First-principles data

Formula  Case  Theory  Remark  E_CBM - E(0/−) [eV]
molecular O2 at an interstitial site in a-InGaZnO4 with a reduced density of 5.53 g/cm³  void-adjacent site whose q = 0 configuration is triplet O2 with neither O metal-bound  DD-PBE0  a learned potential made the glass; not checked against measurements, and a related check on crystals missed; one site in one model  1.00